Calculated properties

LDA run on RuI3 (P63/mcm, No. 193), shear strain of +1.5% between the [0001] and [1-100] directions finished: computed electronic band gap = 0.0 eV